First-principles data

freestanding HfO₂ membrane with (110) faces and 8 cation layers, derived from the monoclinic P21/c polymorph, with 3 × (O replaced by 2 F) on each face per 38 Å² cell by r2SCAN+rVV10 (remark: not checked against measurements) => mean Bader charge of the cations in cation layer 1, counted inward from the surface and averaged over the two faces 2.71 e, mean Bader charge of the cations in cation layer 2, counted inward from the surface and averaged over the two faces 2.71 e, mean Bader charge of the cations in cation layer 3, counted inward from the surface and averaged over the two faces 2.65 e, mean Bader charge of the cations in cation layer 4, counted inward from the surface and averaged over the two faces 2.65 e
isolated slab with 4 metal-atom layers built from bulk P42/nmc Hf₀.₅Zr₀.₅O₂ in the (110) orientation, indexed on a 3.6 × 3.6 × 5.2 Å cell, Hf and Zr in alternate planes, with 2 × (O replaced by 2 F) on each face per 26 Å² cell by r2SCAN+rVV10 (remark: not checked against measurements; the film left that phase as it relaxed, and what it became depends on the search) => mean Bader charge of the cations in cation layer 1, counted inward from the surface and averaged over the two faces 2.77 e, mean Bader charge of the cations in cation layer 2, counted inward from the surface and averaged over the two faces 2.66 e
freestanding ZrO₂ membrane with (110) faces and 8 cation layers, derived from the monoclinic P21/c polymorph, with 3 × (O added as a peroxide) on each face per 39 Å² cell by r2SCAN+rVV10 (remark: not checked against measurements) => mean Bader charge of the cations in cation layer 1, counted inward from the surface and averaged over the two faces 2.62 e, mean Bader charge of the cations in cation layer 2, counted inward from the surface and averaged over the two faces 2.66 e, mean Bader charge of the cations in cation layer 3, counted inward from the surface and averaged over the two faces 2.67 e, mean Bader charge of the cations in cation layer 4, counted inward from the surface and averaged over the two faces 2.67 e